Computed values

crystal; space group; system; theory; remark; result
Al2O3 (amorphous) on Ga2O3(-201) (β phase); -; "Al atom (bonded to 5 O at 1.77 to 1.91 Å; 1.7 Å from the defect's centre; 4.1 Å into the amorphous Al2O3 from the interface) at an O vacancy (charge +2; 2.6 Å into the amorphous Al2O3 from the interface) in a stack"; PBEsol ΔSCF on HSE06 geometries; "atoms' shifts narrowly missed their lab check; one small model of the interface; the glass has partly ordered; includes a wider rearrangement of the stack; the frozen core made Al's shifts 12% off in test molecules"; "core-level shift (CLS) of Al 2p from its mean binding energy inside the pristine (defect-free) amorphous Al2O3 0.81 eV; initial-state part of ΔE_B(Al 2p) w.r.t. the mean E_B of interior sites in amorphous Al2O3 with the defect absent 0.83 eV; screening contribution to the Al 2p binding-energy shift with respect to the average inside the a-Al2O3 without the defect -0.02 eV"
2H-aluminium nitride; -; B-S pair (B_Al–S_N), charge +1, atom: Al with 3 N at 1.85 Å and 1 S at 2.26 Å, 2.3 Å from the defect; r2SCAN ΔSCF; such values missed their lab check, which had only other elements; "binding-energy shift of the Al 2p photoemission peak from its position in the defect-free material 0.60 eV; initial-state component of the aluminum 2p XPS chemical shift, referenced to the defect-free host 0.69 eV; ΔE_B(Al 2p) due to final-state effects (vs. the pristine host) -0.09 eV"
amorphous InGa3Zn2O8 with an amorphous Al2O3 overlayer; -; "Al atom (bonded to 4 O at 1.73 to 1.80 Å; 3.4 Å from the defect's centre; 2.3 Å into the amorphous Al2O3 from the interface) at an O vacancy (charge +2; 1.2 Å into the amorphous Al2O3 from the interface) in a stack"; PBEsol ΔSCF on HSE06 geometries; "atoms' shifts narrowly missed their lab check; one small model of the interface; includes a wider rearrangement of the stack; atoms move off their sites; the frozen core made Al's shifts 12% off in test molecules"; "core-level shift (CLS) of Al 2p from its mean binding energy inside the pristine (defect-free) amorphous Al2O3 0.17 eV; initial-state part of ΔE_B(Al 2p) w.r.t. the mean E_B of interior sites in amorphous Al2O3 with the defect absent 0.20 eV; screening contribution to the Al 2p binding-energy shift with respect to the average inside the a-Al2O3 without the defect -0.03 eV"
rhombohedral lanthanum aluminium oxide; R-3c; vacancy-vacancy pair (V_O–V_O), charge +2, atom: Al with 4 O at 1.83 to 1.91 Å, 1.9 Å from the defect; HSE06 ΔSCF on r2SCAN geometries; such values missed their lab check, which had only other elements; binding-energy shift of the Al 2p photoemission peak from its position in the defect-free material -0.57 eV
amorphous InGaZnO4 with an amorphous Al2O3 overlayer; -; "Al atom (bonded to 4 O at 1.68 to 1.87 Å; 3.0 Å from the defect's centre; 1.9 Å into the amorphous Al2O3 from the interface) at an O vacancy with added S (charge +6; 0.9 Å into the amorphous InGaZnO4 from the interface) in a stack"; HSE06 ΔSCF; "atoms' shifts narrowly missed their lab check; one small model of the interface; includes a wider rearrangement of the stack; an unsure alignment; atoms move off their sites; the frozen core made Al's shifts 12% off in test molecules"; Al 2p CLS vs. the same atom with the defect absent 1.38 eV
amorphous SiO2 with an amorphous Al2O3 overlayer; -; "Al atom (bonded to 1 H at 1.68 Å and 4 O at 1.78 to 1.96 Å; bonded to the added H; 1.6 Å into the amorphous Al2O3 from the interface) at interstitial H (charge -1; 2.2 Å into the amorphous Al2O3 from the interface) in a stack"; HSE06 ΔSCF; "atoms' shifts narrowly missed their lab check; one small model of the interface; includes a wider rearrangement of the stack; the frozen core made Al's shifts 12% off in test molecules"; Al 2p CLS vs. the same atom with the defect absent -0.80 eV
Al2O3 on GaN(0001); -; "Al atom (bonded to 1 H at 1.66 Å and 5 O at 1.80 to 2.01 Å; bonded to the added H; 3.6 Å into the amorphous Al2O3 from the interface at the N face (000-1) of GaN) at interstitial H (charge -1; 3.2 Å into the amorphous Al2O3 from the interface at the N face (000-1) of GaN) in a stack"; HSE06 ΔSCF; "atoms' shifts narrowly missed their lab check; one small model of the interface; the glass has partly ordered; includes a wider rearrangement of the stack; the frozen core made Al's shifts 12% off in test molecules"; core-level shift (CLS) of Al 2p from its mean binding energy inside the pristine (defect-free) amorphous Al2O3 -1.14 eV
orthorhombic Si2N2O (disilicon dinitride oxide); Cmc21; Al-P pair (Al_Si–P_Si), charge 0, atom: Al with 1 O at 1.77 Å and 3 N at 1.81 to 1.82 Å, part of the defect; r2SCAN ΔSCF; such values missed their lab check, which had only other elements; "Al 2p XPS chemical shift vs. Al on the Si site (q = -1) 1.01 eV; Al 2p BE shift due to initial-state effects, relative to the Al-on-Si defect at q = -1 1.02 eV; final-state contribution to the Al 2p core-level shift relative to Al on the Si site in charge state -1 -0.01 eV"
epitaxial Al0.25Ga0.75N constrained to the in-plane lattice of its GaN(0001) substrate; -; "Al atom (bonded to 4 N at 1.89 to 1.91 Å; 3.9 Å from the defect's centre; 1.6 Å into the Al0.25Ga0.75N from the interface at the Ga face (0001) of GaN) at interstitial H (charge +1; 0.2 Å into the Al0.25Ga0.75N from the interface at the Ga face (0001) of GaN) in a stack"; r2SCAN ΔSCF on HSE06 geometries; "atoms' shifts narrowly missed their lab check; one small model of the interface; the alloy is an ordered stand-in; the frozen core made Al's shifts 12% off in test molecules"; Al 2p CLS vs. the same atom with the defect absent 0.26 eV
amorphous Al2O3 layer contacted on both sides by Mo(110); -; "Al atom (bonded to 4 O at 1.75 to 1.82 Å; 3.1 Å into the amorphous Al2O3 from the electrode's outer plane) in a stack"; r2SCAN ΔSCF; "atoms' shifts narrowly missed their lab check; one small model of the interface; the stack has a lower, rebuilt form; the shift's zero is unsure by a few tenths of an eV; the frozen core made Al's shifts 12% off in test molecules"; Al 2p XPS chemical shift referenced to the average binding energy of amorphous Al2O3 sites 3 to 5.5 Å from the metal 0.03 eV
overlayer of Al2O3 on (001)-oriented In0.5Ga0.5As terminated by cations; -; "Al atom (bonded to 5 O at 1.83 to 1.95 Å and 1 F at 2.10 Å; bonded to the added F; 2.3 Å into the amorphous Al2O3 from the interface) at a Ga dangling bond (backed by two As and one O) with added F (charge 0; at the interface) in a stack"; PBEsol ΔSCF on HSE06 geometries; "atoms' shifts narrowly missed their lab check; one small model of the interface; the alloy is an ordered stand-in; the frozen core made Al's shifts 12% off in test molecules"; "Al 2p CLS vs. the same atom with the defect absent 0.00 eV; Al 2p chemical shift due to initial-state effects, relative to the same atom in the defect-free system -0.03 eV; final-state (screening) contribution to the Al 2p binding energy shift relative to the same atom in the defect-free structure 0.03 eV"
zinc-blende aluminium arsenide; -; vacancy-H pair (V_As–H_i), charge 0, atom: Al with 3 As at 2.47 to 2.65 Å and 1 Al at 2.95 Å, 2.1 Å from the defect; r2SCAN ΔSCF; "such values missed their lab check, which had only other elements; one k-point can split like atoms by about 0.3 eV"; "binding-energy shift of the Al 2p photoemission peak from its position in the defect-free material -0.20 eV; initial-state component of the aluminum 2p XPS chemical shift, referenced to the defect-free host 0.03 eV; ΔE_B(Al 2p) due to final-state effects (vs. the pristine host) -0.23 eV"